Q: What does HSE give for Ru substituting for Fe in WFeCo2 (P4/mmm) (1 in 8)?
A: The density of states within about 0.4 eV of the Fermi level is 0.292 states/eV per atom.